* clean (100) surface of silicon with p(2×2) ordering of buckled dimers, F atom (bonded to C; one of 6 alike) of intact adsorbed hexafluoroacetylacetone (enol), areal coverage of 0.85 per square nanometer: r2SCAN+rVV10 d_F-C 1.34 Å, height relative to the topmost heavy atom of the surface before adsorption 4.0 Å
* amorphous SiO2 with 4.1 Si-CH3 groups/nm², F atom (in a molecule with no bond to the surface; bonded to C; one of 3 alike) of intact adsorbed CF3COOH, areal coverage of 0.69 per square nanometer: r2SCAN+rVV10 (remark: one small patch, and a learned potential made the glass) d_F-C 1.33 Å, height relative to the topmost heavy atom of the surface before adsorption -0.9 Å
* bare Ru(0001) slab, F atom (bonded to C) of intact adsorbed CF, areal coverage of 0.99 per square nanometer: r2SCAN+rVV10 d_F-C 1.33 Å, height relative to the topmost heavy atom of the surface before adsorption 2.6 Å
* hydroxylated (0001) surface of α-Al2O3 with a bridging OH density of 15.3 nm⁻², F atom (in a molecule with no bond to the surface; bonded to C; one of 6 alike) of intact adsorbed hexafluoroacetylacetone (enol), areal coverage of 0.73 per square nanometer: r2SCAN+rVV10 (remark: at best metastable, as a reacted form is lower) d_F-C 1.35 Å, height relative to the topmost heavy atom of the surface before adsorption 4.6 Å
* pristine (-111) facet of m-HfO2, F atom (bonded to C, and to Hf of the surface) of intact adsorbed hexafluoroacetylacetone (enol), areal coverage of 0.76 per square nanometer: r2SCAN+rVV10 (remark: at best metastable, as a reacted form is lower) d_F-C 1.39 Å, F–Hf bond length to the surface 2.71 Å, height relative to the topmost heavy atom of the surface before adsorption 1.5 Å
* bare (110) face of RuAl, F atom (bonded to C; one of 2 alike) of intact adsorbed CF2, areal coverage of 1.00 per square nanometer: r2SCAN+rVV10 (remark: at best metastable, as a reacted form is lower) d_F-C 1.39 Å, height relative to the topmost heavy atom of the surface before adsorption 2.4 Å